{"compound": "OH-terminated α-cristobalite SiO2(101), 4.9 single SiOH/nm²", "system": "reaction O-Hf(C5H5)(NMe2)2* + NH3 → O-Hf(NH2)(NMe2)2* + CpH (co-reactant's ligand exchange; following O-H* + HfCp(NMe2)3 → O-Hf(C5H5)(NMe2)2* + HNMe2; the grafted Hf is bonded to one O of the surface), 1.63 nm² surface cell", "method": "RPBE//r2SCAN+rVV10", "remark": "not checked against measurements", "E_ads before reaction (negative = bound) [eV]": -0.33, "ΔE_rxn from the separated reactants to the separated products [eV]": 0.37, "reaction energy from separated reactants to separated products, best site found [eV]": 0.10, "energy of the adsorbed products relative to the separated reactants, before desorption [eV]": 0.52, "E_des (product) [eV]": -0.14}
{"compound": "H-covered Si(001)-2×1", "system": "reaction Si2H6(g) + H* → Si2H5* + H2(g) (exchange with a surface group; the molecule's Si atom gives one of its own H atoms to the leaving group, and takes the surface's) at a surface Ge atom next to Ge, 2.36 nm² cell", "method": "ωB97M-V//r2SCAN+rVV10 with a CCSD(T) cluster correction", "remark": "not checked against measurements", "E_ads before reaction (negative = bound) [eV]": -0.50, "ΔE_rxn from the separated reactants to the separated products [eV]": -0.50, "energy of the adsorbed products relative to the separated reactants, before desorption [eV]": -0.57, "E_des (product) [eV]": 0.07}
{"compound": "clean Rh(111)", "system": "reaction BCl3 → BCl2* + Cl* (dissociative adsorption), 0.99 nm² surface cell", "method": "RPBE//r2SCAN+rVV10", "remark": "not checked against measurements; its electronic state is in doubt; r2SCAN+rVV10's magnetism here may be an artefact", "E_ads before reaction (negative = bound) [eV]": -0.01, "energy of reaction, from isolated reactants to product [eV]": -0.63, "reaction energy relative to the separated reactants, product at the best site found [eV]": -0.69}
{"compound": "bare monoclinic ZrO2(-111)", "system": "ligand transfer O* + NbCl5 → O-NbCl4* + Cl*, which hands Cl to a top Zr atom (originally bonded to 6 O), 1.33 nm² cell", "method": "HSE06-D3(BJ)//r2SCAN+rVV10", "remark": "not checked against measurements", "E_ads before reaction (negative = bound) [eV]": -3.70, "reaction energy referenced to the separated reactants [eV]": -4.12}
{"compound": "Si(110) with H termination away from the reaction site", "system": "reaction BCl3(g) → BCl2* + Cl* (dissociative adsorption) at two bonded surface atoms (bare Si and bare Si), 1.25 nm² surface cell", "method": "HSE06-D3(BJ)//r2SCAN+rVV10 with a ωB97M-V cluster correction", "remark": "not checked against measurements", "E_ads before reaction (negative = bound) [eV]": -0.46, "energy of reaction, from isolated reactants to product [eV]": -2.41}
{"compound": "fluorinated bixbyite In2O3(111), with 3.4 bridging F per nm²", "system": "etch step HF(g) → F (on 1 In) + H (on 1 O) (HF splitting its H-F bond, starting over In and O), 1.78 nm² cell", "method": "RPBE//r2SCAN+rVV10", "remark": "not checked against measurements", "adsorption energy E_ads before reaction (negative = exothermic) [eV]": -0.55, "ΔE_rxn from isolated reactants to product [eV]": -0.57}
{"compound": "2×1-reconstructed clean Ge(001) surface at −3.0% biaxial in-plane strain", "system": "reaction GeH4(g) → GeH3* + H* (dissociative adsorption) at the two atoms of one dimer (bare Ge and bare Ge), 2.41 nm² surface cell", "method": "rev-vdW-DF2//r2SCAN+rVV10", "remark": "not checked against measurements", "E_ads before reaction (negative = bound) [eV]": -0.28, "energy of reaction, from isolated reactants to product [eV]": -1.28}
{"compound": "otherwise H-covered 4H-SiC(000-1) with bilayer steps", "system": "reaction N2(g) → N2* (addition to dangling bonds; one N atom bonds to each site) at two neighbouring atoms of a step's edge (bare Si and bare Si), 2.62 nm² cell", "method": "r2SCAN+rVV10", "remark": "not checked against measurements; a structure isn't fully relaxed; its electronic state is in doubt", "E_ads before reaction (negative = bound) [eV]": -0.12, "energy of reaction, from isolated reactants to product [eV]": -0.50}
{"compound": "β-Si3N4(0001) with 6.0 NH2 and 6.0 NH per nm²", "system": "reaction N-H* + SiMe3(OMe) → N-SiMe3* + MeOH (first ligand exchange), 1.50 nm² cell", "method": "r2SCAN+rVV10", "remark": "not checked against measurements", "E_ads before reaction (negative = bound) [eV]": -0.49, "ΔE_rxn from the separated reactants to the separated products [eV]": 0.20, "energy of the adsorbed products relative to the separated reactants, before desorption [eV]": -0.05, "E_des (product) [eV]": 0.25}
{"compound": "clean W(110)", "system": "reaction BCl3 → BCl2* + Cl* (dissociative adsorption), 1.13 nm² surface cell", "method": "rev-vdW-DF2//r2SCAN+rVV10", "remark": "not checked against measurements", "E_ads before reaction (negative = bound) [eV]": -2.06, "energy of reaction, from isolated reactants to product [eV]": -2.86, "reaction energy relative to the separated reactants, product at the best site found [eV]": -3.02}
{"compound": "chlorinated m-HfO2(-111) with 9.2 Cl/nm²", "system": "ligand transfer Cl* + Zn(C2H5)2 → C2H5* + ZnCl(C2H5), which hands C2H5 to a top Hf atom (originally bonded to 4 O and 3 Cl), 1.31 nm² surface cell", "method": "rev-vdW-DF2//r2SCAN+rVV10", "remark": "not checked against measurements; includes the strain of a crowded layer", "E_ads before reaction (negative = bound) [eV]": -0.46}
{"compound": "hydroxylated rutile SnO2(110), with 4.7 terminal OH and 4.7 bridging OH per nm²", "system": "reaction O-H* + Sn(NMe2)4 → O-Sn(NMe2)3* + HNMe2 (first ligand exchange), 1.29 nm² cell", "method": "rev-vdW-DF2//r2SCAN+rVV10", "remark": "not checked against measurements; sensitive to the slab's thickness", "E_ads before reaction (negative = bound) [eV]": -0.81}